DFT results

wurtzite GaN (space group P63mc), Ca on Ga's site next to Sc on Ga's site, charge +1, spin 1, about Cs symmetry, nucleus: Sc with 4 N at 2.02 to 2.08 Å, part of the defect, 4.84 Å from the atom with the most spin
functional: r2SCAN on HSE06 geometries
remark: not checked against measurements
eQV_zz/h at the ⁴⁵Sc nucleus: 7.64 MHz

AlTi₂N (space group #194), mode I cleavage on (10-10), MAX-phase structure, a corrugated cut whose sides interlock by 0.86 Å, with Al outermost on both sides
functional: DFT (r2SCAN)
remark: this cut was chosen for its relaxed work, and a flat one may break fewer bonds
unrelaxed E_sep (opening δ = 0.15 Å): 0.148 J/m2
unrelaxed E_sep (opening δ = 0.3 Å): 0.491 J/m2
unrelaxed E_sep (opening δ = 0.45 Å): 0.924 J/m2
unrelaxed E_sep (opening δ = 0.5 Å): 1.076 J/m2
unrelaxed E_sep (opening δ = 0.6 Å): 1.377 J/m2
unrelaxed E_sep (opening δ = 0.8 Å): 1.936 J/m2